Task: estimate the DFT-r2SCAN result for Y2TiMnGa2B [Cm].
Answer: mean distance from Mn to its nearest neighbour 2.016 Å and mean distance from Ti to its nearest neighbour 2.110 Å